Computed values

Task: estimate the optB88-vdW//rev-vdW-DF2 result for NO adsorbed on Ir(211) (remark: the same calculation in rev-vdW-DF2 missed its lab check).
Answer: adsorption energy (negative if bound) -2.85 eV and formation energy (against NH3(g), H2O(g) and H2(g)) 1.25 eV

Task: estimate the B2GP-PLYP-D3(BJ)//ωB97X-D3(BJ) result for the gas-phase dissociative electron attachment e⁻ + MoO2Cl(NMe2) → MoO2(NMe2)⁻ + Cl (remark: not checked against measurements).
Answer: thermochemical threshold energy at 0 K 3.07 eV